When O_i⁰ in trigonal MgCd4Zn3O8 (space group P3m1) (48-atom cell, μi = μi(pure element)) is calculated with HSE06 hybrid DFT (remark: doubtful: it includes the strain energy of another functional's geometry), the E_f is 1.18 eV.